Calculated properties

Within r2SCAN with semicore states, an O atom (bonded to 2 Ga and 2 Zn at 1.89 to 2.29 Å) in non-crystalline InGaZnO4 (melt-quench model no. 5, without defects) (remark: such values missed their lab check; a learned potential made the glass) is found to have a ¹⁷O quadrupole coupling C_Q (eQV_zz/h) of -1.65 MHz.

An O atom (bonded to 3 In and 1 Ga; 2.68 Å from the defect) at an O vacancy holding one H (charge +1; as H on metal; the missing O was bonded to 1 In and 2 Ga; nearest metals Ga at 1.8 Å, In at 2.0 Å, Ga at 2.7 Å, Zn at 3.2 Å and In at 3.3 Å) in amorphous In-Ga-Zn oxide (In:Ga:Zn = 2:1:1) was studied in HSE06 on r2SCAN geometries (remark: such values missed their lab check; a learned potential made the glass; the sign means little, as η is near 1), where its ¹⁷O quadrupole coupling C_Q (eQV_zz/h) equals -3.45 MHz.

An O atom (bonded to 2 In and 1 Ga; 3.51 Å from the defect) at interstitial H (charge -1; as a hydroxyl; nearest metals In at 2.4 Å, Zn at 2.5 Å, In at 2.5 Å, In at 2.8 Å and In at 2.9 Å) in amorphous In-Ga-Zn oxide (In:Ga:Zn = 4:1:1) was studied in LAK on r2SCAN geometries (remark: such values missed their lab check; a learned potential made the glass; metals trap two of the electrons, and in HSE06 such forms are almost never as stable as charge +1; includes a lasting rearrangement of the glass), where its ¹⁷O quadrupole coupling C_Q (eQV_zz/h) equals 5.26 MHz.